According to DFT (r2SCAN), Zr2Si2TeS (P4mm) has a mean Bader charge (Zr) of 1.68 e, a mean Bader charge (Si) of -0.63 e, a mean Bader charge (Te) of -0.91 e and a mean Bader charge (S) of -1.21 e.
According to DFT (r2SCAN), Ta2Co3Ga (P63/mmc, No. 194) has a permittivity at 633 nm (ε1) of -0.43 and a permittivity at 633 nm (ε2) of 24.
According to DFT (r2SCAN), LaPt2Al2 (P4/nmm, No. 129) has a resistivity times mean free path along worst axis of 34.8 ×10⁻¹⁶ Ω m².
At the r²SCAN+rVV10 level, FrBaSbS4 (P21/m, No. 11) shows a distance to the next valence band of 0.09 eV.
At the DFT (r2SCAN) level, Na2Cu2Se3 (C2/m) shows a mean Bader charge (Na) of 0.86 e, a mean Bader charge (Cu) of 0.42 e and a mean Bader charge (Se) of -0.85 e.
According to DFT (r2SCAN), TaCoRhCu (Pmmm, No. 47) has a field gradient Vzz (Ta) of 3.85 ×10²¹ V/m², a field gradient's asymmetry (Ta) of 0.08, a quadrupole coupling size (Ta) of 295 MHz, a highest NQR line (Ta) of 63.2 MHz, a field gradient Vzz (Co) of -3.18 ×10²¹ V/m² and a field gradient's asymmetry (Co) of 0.88.
According to r²SCAN+U, VP2O7 (C2/c, No. 15) has an electron density of states mass of 13 m_e, an effective density of conduction states at 300 K of 1.2e+21 per cm³, a distance to the next conduction band of its spin of 0.07 eV, a hole mass of 39 m_e, a hole density of states mass of 18 m_e and an effective density of valence states at 300 K of 1.9e+21 per cm³.
At the DFT (r2SCAN) level, Am(BH4)2 (Fdd2, No. 43) shows an energy above hull of 0.0 meV/atom, a cohesive energy of 3.38 eV/atom, a density of 4.04 g/cm³ and a formation energy with spin-orbit coupling of -0.332 eV/atom.